1. the reaction Co(CH2CHCH2)(CO)3* → Co(CH2CHCH2)(CO)2* + CO* on Co/Si-terminated CoSi(100) precovered with 15.4 H per nm², 1.56 nm² cell: rev-vdW-DF2 d(Co–C) at the transition state for the bond being cleaved 3.16 Å, magnitude of the imaginary frequency at the transition state in the rigid-slab approximation 41 cm-1, q_ads(TS), net Bader charge -0.27 e, zero-point vibrational energy correction to the forward reaction barrier 0.01 eV